CsRbOsO₄ (cesium rubidium osmium oxide) (I4̄, tetragonal); SCAN+rVV10; cell volume per atom: 26.0 Å³/atom
HfSi (Cmcm); GGA-PBEsol; formation energy per atom: -0.90 eV/atom [experimental value: HfSi (Pnma): formation enthalpy = -142 kJ/mol, or -0.737 eV/atom (298 K)]
ZrPd2Cu (I4/mmm); r2SCAN meta-GGA; ab-plane electron-phonon resistivity at 300 K: 11.05 μΩ cm; 300 K lattice-scattering resistivity along c: 11.07 μΩ cm; total EPC strength λ: 0.190; average distance an electron travels between collisions at 300 K: 13.26 nm
Pb₂Hg₃Te₅ (lead mercury telluride) (I4̄m2, tetragonal), on the lattice of Cd2Hg3Te5; r²SCAN0; calculated minimum direct band gap: 1.775 eV
MgGeBi₂ (I4̄2d, tetragonal); GGA-PBEsol; cell volume per atom: 34.0 Å³/atom
Cu₂MgSiS₃Te (Cm, monoclinic); r2SCAN meta-GGA; calculated energy band gap: 1.52 eV
ordered In₀.₅Al₀.₅P (P3m1, trigonal), at 4 GPa; r2SCAN meta-GGA; relative volume variation: -4.524 %
InGaAl2P3As (Cm); r2SCAN meta-GGA; theoretical density: 3.797 g/cm^3; mean NN distance: 2.400 Å; lattice parameter a: 7.963 Å; lattice parameter b: 7.974 Å; c lattice constant: 6.860 Å; lattice angle β of the conventional cell: 125.3 deg